Simulation summary

The reaction SiH2Cl* → SiH2* + Cl* (decomposition of an adsorbed fragment; the group's Cl moves to a surface Si atom that is three or more bonds from its site, and its Si atom bonds to a surface Si atom that is two bonds from its site) at the two atoms of one dimer (Si-SiH2Cl and Si-Cl) on otherwise clean Si(001)-2×1, with one P atom in the nearest like top site that isn't bonded to the site (2.36 nm² cell) was studied in r²SCAN+rVV10 (remark: a state with two lone dangling bonds may have a lower, spin-polarized form; its electronic state is in doubt), where its Cl–Si distance for the bond formed in the reaction, in the product equals 2.08 angstrom and its Si-Si bond length of the newly formed bond in the product equals 2.41 angstrom.
The reaction GeCl4 → GeCl3* + Cl* on Si(100)-2×1:H, with a single H on every dimer atom (supercell area of 1.18 nm²) was studied in r²SCAN+rVV10, where its Cl-Si distance of the bond formed in the reaction, in the product geometry equals 2.08 angstrom and its Ge-Si distance of the bond formed in the reaction, in the product geometry equals 2.39 angstrom.